{"compound": "cobalt gallium germanide (CoGaGe)", "space_group": "P4/nmm", "system": "(100) surface plane, 7.8 Å thick film", "method": "PBEsol", "E_surf [J m⁻²]": 1.31}
{"compound": "intermetallic WCr2(001) slab", "space_group": "I4/mmm", "system": "8.8 Å thick film", "method": "r2SCAN", "remark": "doubtful", "E_surf [J m⁻²]": 2.66}
{"compound": "barium zirconium nitride (BaZrN2)", "space_group": "P4/nmm", "system": "(100) surface plane, 10.3 Å thick film", "method": "PBEsol", "E_surf [J m⁻²]": 1.09}
{"compound": "Zr3PtPd2Zn3", "space_group": "P-62m", "system": "(10-10) surface, 6.2 Å film", "method": "PBEsol", "E_surf [J m⁻²]": 2.05}
{"compound": "In2ZrCl6", "space_group": "C2/m", "system": "(001) surface, 22.9 Å film", "method": "r2SCAN", "remark": "doubtful: it includes the strain energy of another functional's geometry", "E_surf [J m⁻²]": 0.04}
{"compound": "potassium sodium phosphide (KNa2P)", "space_group": "Pmmn", "system": "(010) surface plane, 16.0 Å thick film", "method": "r²SCAN+D3(BJ)", "E_surf [J m⁻²]": 0.46}
{"compound": "intermetallic Au3Ag4(010) slab", "space_group": "Immm", "system": "8.2 Å thick film", "method": "MACE-MPA-0 (machine-learned potential)", "E_surf [J m⁻²]": 0.83}
{"compound": "Si4C", "space_group": "R-3m", "system": "(11-20) surface, 3.5 Å film", "method": "PET-OMAD-S (machine-learned potential)", "E_surf [J m⁻²]": 0.88}
{"compound": "SrCa5Zn6", "space_group": "Cmmm", "system": "(010) surface, 7.8 Å film", "method": "PBEsol", "E_surf [J m⁻²]": 0.80}
{"compound": "CaMg2Cu4", "space_group": "I4/mcm", "system": "(101) surface, 11.1 Å film", "method": "SevenNet-0 (machine-learned potential)", "E_surf [J m⁻²]": 0.79}
{"compound": "bismuth gallium oxide (BiGaO3)", "space_group": "Pmc21", "system": "(010) surface plane, 17.6 Å thick film", "method": "HISS", "remark": "doubtful: it includes the strain energy of another functional's geometry", "E_surf [J m⁻²]": 1.14}
{"compound": "potassium lithium sulfide (KLiS)", "space_group": "P63/mmc", "system": "(11-20) surface plane, 8.3 Å thick film", "method": "BEEF-vdW", "E_surf [J m⁻²]": 0.51}
{"compound": "intermetallic Ag3Cu(11-20) slab", "space_group": "R-3m", "system": "5.6 Å thick film", "method": "MACE-MPA-0 (machine-learned potential)", "E_surf [J m⁻²]": 0.87}
{"compound": "CrB-type yttrium monosilicide(001) slab", "system": "22.8 Å thick film", "method": "PBEsol", "E_surf [J m⁻²]": 1.38}
{"compound": "intermetallic U2Ir2Sn(100) slab", "space_group": "P4/mbm", "system": "7.6 Å thick film", "method": "BEEF-vdW", "remark": "doubtful: it includes the strain energy of another functional's geometry", "E_surf [J m⁻²]": 1.64}
{"compound": "Hf2Ta3Si4", "space_group": "P21/c", "system": "(100) surface, 12.8 Å film", "method": "PBEsol", "E_surf [J m⁻²]": 2.18}